compound	system	method	remark	result
amorphous HfO2 with 6.7 OH/nm²	reaction O-[C4H12NSi]* + Hf(NO3)4 → O-Hf(NO3)3* + [C4H12NSi]NO3 at a full inhibitor layer of bis(dimethylamino)dimethylsilane (bound by SiMe2(NMe2)2 + H* → SiC4H12N* + C2H7N; 1.7 per nm²), 1.19 nm² cell	HSE06-D3(BJ)//r2SCAN+rVV10	not checked against measurements; one patch of a glass that a learned potential made	reaction energy with the products still adsorbed, referenced to the separated reactants -0.27 eV; ΔE, separated reactants → separated products 0.02 eV
amorphous SiO2 with 4.1 OH/nm²	reaction O-H* + Y(MeCp)3 → O-Y(MeCp)2* + MeCpH (Y(MeCp)3 = tris(methylcyclopentadienyl)yttrium) at a full inhibitor layer of (dimethylamino)trimethylsilane (bound by SiMe3(NMe2) + H* → SiC3H9* + C2H7N; 2.8 per nm²), 1.45 nm² cell	rev-vdW-DF2//r2SCAN+rVV10	not checked against measurements; a spectator ligand has slipped on or left its metal; one patch of a glass that a learned potential made; the slab has a lower form	transition-state energy relative to the separated reactants 2.68 eV; energy barrier with respect to the adsorbed state 3.37 eV; inhibitor-induced shift in transition-state energy (inhibited minus uninhibited surface, each at its best site) 3.43 eV
clean TiN (100) facet	reaction Ru(tmm)(CO)3 → Ru(tmm)(CO)2* + CO* (Ru(tmm)(CO)3 = tricarbonyl(trimethylenemethane)ruthenium) at a full inhibitor layer of p-toluidine (bound by toluidine → C7H8N* + ½ H2; 5.6 per nm²), 1.78 nm² cell, gas at 10 Pa	transition-state theory on optB88-vdW//r2SCAN+rVV10	not checked against measurements; a surface atom is drawn up, over an unknown barrier; from a constrained structure, not a true saddle; its electronic state is in doubt; with estimated vibrations	Arrhenius E_a of the reaction from the adsorbed state at 250 °C 6.52 eV; log10 of the rate constant from the adsorbed state in s⁻¹ at 250 °C -51.6; log10 of the reaction probability at 250 °C -65.6
W(110) (clean surface)	reaction Hf(MeCp)2Me2 → C14H19Hf* + H* (by C-H scission; Hf(MeCp)2Me2 = dimethylbis(methylcyclopentadienyl)hafnium) at a full inhibitor layer of acetic acid (bound by AcOH → C2H3O2* + ½ H2; 7.4 per nm²), 1.48 nm² cell, gas at 10 Pa	transition-state theory on optB88-vdW//r2SCAN+rVV10	not checked against measurements; from a constrained structure, not a true saddle; the inhibitors move aside, over an unknown barrier; with estimated vibrations	log10 of the reaction probability at 250 °C -47.2